Crystal	Symmetry	Functional	Result
LaNiCu2	R3m	PET-OMat-S (machine-learned potential)	polycrystalline shear modulus in the Voigt-Reuss-Hill approximation 25.84 GPa; VRH Young's modulus 69.90 GPa; C11 137.6 GPa; C12 65.23 GPa; C13 51.08 GPa; C33 108.8 GPa
GaIn2Na3O6	#12	SevenNet-l3i5 (machine-learned potential)	polycrystalline shear modulus in the Voigt-Reuss-Hill approximation 41.09 GPa; VRH Young's modulus 107.7 GPa; VRH Poisson's ratio 0.311
Cd4ZnSe2Te3	R3m	Stillinger-Weber (force field)	polycrystalline shear modulus in the Voigt-Reuss-Hill approximation 23.40 GPa; VRH Young's modulus 60.60 GPa; C11 81.52 GPa; C12 34.05 GPa; C13 31.00 GPa; C33 88.05 GPa
Bi3Mg4K	#123	PET-MAD-S 1.6+D3(BJ) (machine-learned potential)	polycrystalline shear modulus in the Voigt-Reuss-Hill approximation 12.60 GPa; VRH Young's modulus 31.99 GPa; C11 58.39 GPa; C12 7.25 GPa; C13 10.03 GPa; C33 39.07 GPa
Ni2PdRhGe2	#99	MACE-MPA-0 (machine-learned potential)	polycrystalline shear modulus in the Voigt-Reuss-Hill approximation 45.93 GPa; VRH Young's modulus 126.1 GPa; C11 193.4 GPa; C12 160.2 GPa; C13 127.3 GPa; C33 275.8 GPa
Cu6Rh3Ag	#6	PET-OMat-S (machine-learned potential)	polycrystalline shear modulus in the Voigt-Reuss-Hill approximation 62.43 GPa; VRH Young's modulus 165.5 GPa; maximum phonon frequency at Γ (simulation cell) 263.6 cm-1; mixing energy relative to Rh2Cu3 and Ag2Cu3 in the R-3m structure 51.88 meV per atom; VRH Poisson's ratio 0.326; speed of sound (longitudinal, polycrystalline) 4.916 km s⁻¹
InAuZr	#63	PET-OMAD-S (machine-learned potential)	polycrystalline shear modulus in the Voigt-Reuss-Hill approximation 34.95 GPa; VRH Young's modulus 94.79 GPa; total energy with respect to the F-43m structure 63.02 meV per atom; VRH Poisson's ratio 0.356; speed of sound (longitudinal, polycrystalline) 3.731 km s⁻¹; transverse elastic wave velocity in the polycrystal 1.764 km s⁻¹
GaInAlBAs4	#6	PET-OMAD-S (machine-learned potential)	polycrystalline shear modulus in the Voigt-Reuss-Hill approximation 39.05 GPa; VRH Young's modulus 99.01 GPa; maximum phonon frequency at Γ (simulation cell) 555.9 cm-1; mixing energy relative to In2GaBAs4 and Al2GaBAs4 in the Pmm2 structure 3.129 meV per atom; VRH Poisson's ratio 0.268; empirical-model Hv 5.896 GPa